Calculated properties

compound  case  functional  remark  interatomic potential at 1.5 Å [eV]  interatomic potential at 1.6 Å [eV]  interatomic potential at 1.8 Å [eV]  interatomic potential at 2 Å [eV]  interatomic potential at 2.2 Å [eV]  interatomic potential at 2.4 Å [eV]
scandium–krypton neutral-atom pair in isolation  zero of energy at infinitely separated atoms, lowest electronic state obtained  scalar-relativistic MP2  not checked against measurements  22.06  15.69  7.839  3.908  1.978  1.054